Computed values

Ca₁₀CuAg [I4/mmm] by DFT-PBEsol (remark: without LO-TO splitting) → top optical phonon 186 cm⁻¹
quartz-type AlAsO₄ by r2SCAN+rVV10 → computed band gap 4.98 eV
Lu₂Ti₂O₇ [C2/m], +1.5% strain applied along the [001] axis by PET-OMat-S (machine-learned potential) → energy relative to the unstrained cell 1.273 meV/atom, uniaxial stress, positive in tension 1.918 GPa
Zn2Ge [Fm-3m] by DFT-PBEsol → density of states within about 0.2 eV of the Fermi level 0.210 states/eV per atom, mean Fermi velocity 10.36 10⁵ m/s, shear modulus (Hill average) 14.96 GPa, Young's modulus (Hill average) 41.98 GPa, elastic constant C11 85.08 GPa, elastic constant C12 65.51 GPa